First-principles data

We ran DFT-HSE06 on a (110) film of Pd2ZrMg (slab thickness of about 9 Å) and found that its calculated energy gap is 0.00 eV.
When the Ga2Zn2Pt2Mg (11-20) surface in R-3m (6.5-Å-thick slab) is calculated with DFT-HSE06, the calculated energy gap is 0.00 eV.
We ran DFT-HSE06 on the Pt8Te (001) surface in I4/mmm (5.9-Å-thick slab) and found that its calculated energy gap is 0.00 eV.
When the Fe3B4 (010) surface in Immm (4.4-Å-thick slab) is calculated with GAM, the calculated energy gap is 0.00 eV.
We ran r2SCAN+rVV10 on 16H polytype of CdI2 in P63mc and found that its calculated energy gap is 2.72 eV. In the lab, CdI2 (phase not stated) shows a band gap of 3.5 eV.
We ran DFT-r2SCAN on the (100) surface of LaRhGa3 in I4mm (8.6 Å film) and found that its calculated energy gap is 0.00 eV.
When TaCa3N3 in Cmcm is calculated with HISS, the calculated energy gap is 1.29 eV.
We ran r2SCAN+D3(BJ) on a sheet of Sb2S3 in P21/m (1 layer) and found that its calculated energy gap is 1.31 eV. Experiment gives bulk Sb2S3 (orthorhombic, Pnma) a band gap of 1.72 eV (298 K, direct).
When Ga2InBP4 in Pm is calculated with DFT-r2SCAN, the calculated energy gap is 0.94 eV.
We ran DFT-HSE06 on the InLi2RbCl6 (11-20) surface in R-3 (6.4-Å-thick slab) and found that its calculated energy gap is 4.76 eV.
When ZrCu2Tl2S4 in C2/m is calculated with DFT-HSE06, the calculated energy gap is 1.20 eV.
When AgDySi in P-62m is calculated with DFT-HSE06, the calculated energy gap is 0.00 eV.
When the ZnYMgCa (110) surface in P4mm (10.1-Å-thick slab) is calculated with DFT-r2SCAN, the calculated energy gap is 0.00 eV.
We ran r2SCAN+rVV10 on ScZrSi in P4/nmm and found that its calculated energy gap is 0.00 eV.
We ran optB88-vdW on TaHf in Pm-3m and found that its calculated energy gap is 0.00 eV.
We ran RS-DDH on AgLaCdF6 in P-6 and found that its calculated energy gap is 5.80 eV.
When AuCu3Al2 in I41/amd is calculated with DFT-HSE06, the calculated energy gap is 0.00 eV.
We ran GW (G0W0 from r2SCAN) on ordered GaAs0.5Sb0.5 in I-42d and found that its calculated energy gap is 1.17 eV. Measurements on GaAs0.5Sb0.5 (alloy, F-43m) find a band gap of 0.81 eV.
We ran r2SCAN+SOC on the (110) surface of La2PdZn in P21/m (10.6 Å film) and found that its calculated energy gap is 0.00 eV.
We ran DFT-r2SCAN on the InBN2 (110) surface in I-42d (9.5-Å-thick slab) and found that its calculated energy gap is 1.11 eV.
When ReNb3Se8 in Cm is calculated with HSEsol, the calculated energy gap is 0.00 eV.
When the TiMnF6 (001) surface in Fm-3m (15.8-Å-thick slab) is calculated with DFT-HSE06, the calculated energy gap is 4.02 eV.
We ran DFT-PBEsol on Co3Mo2Nb2 in P3m1 and found that its calculated energy gap is 0.00 eV.
We ran DFT-r2SCAN on Ni3Co3Zr2 in Pmmm and found that its calculated energy gap is 0.00 eV.